Computed values

Ti2NbZn (Fm-3m) / DFT (PBEsol) / ρ(300 K): 45 μΩ cm
ordered Sn0.5Ge0.5Se0.5Te0.5 (R3m), at 0.5 GPa / r2SCAN meta-GGA / lowest q = 0 optical phonon frequency ν_opt (minus sign if imaginary): 58.47 cm-1 / mean κ_lat (T = 300 K): 2.014 W/mK / basal-plane (⊥ c) lattice thermal conductivity at T = 300 K: 2.463 W/mK / lattice thermal conductivity parallel to c (300 K): 1.116 W/mK / κl,avg (300 K, no isotope scattering): 2.044 W/mK
Ti2Co3NiAl6 (I4mm), at 6 GPa / DFT (PBEsol) / volume: 12 Å^3/atom
Au2In (Fd-3m) / TPSS / volume: 20 Å^3/atom
TaCuAl (P4/nmm) / DFT (PBEsol) / volume: 15 Å^3/atom
ZrTi2SnS8 (P2/m), -0.75% biaxial strain in the (001) plane / rVV10 / volume: 21 Å^3/atom
Sc2C (P-3m1) / DFT-LDA / E_form: -0.5 eV per atom
ordered Ge0.125Si0.875 (R3) / r2SCAN meta-GGA / single-crystal elastic constant C33: 185.8 GPa / single-crystal elastic constant C44: 73.28 GPa / Poisson's ratio (Hill): 0.178 / theoretical Vickers hardness (Hv, empirical model): 11.03 GPa / longitudinal sound velocity vl (polycrystalline): 7.880 km s⁻¹ / vt (polycrystal): 4.932 km s⁻¹